Simulation summary

With DFT-r2SCAN, we obtain for orthorhombic AgCd3Cu2Mg2 in C222 (remark: doubtful: the cell and its end members may not have kept one structure) a MgAg2Cu–MgCd2Cu mixing energy (I4/mmm endmembers as reference) of -13.56 meV/atom.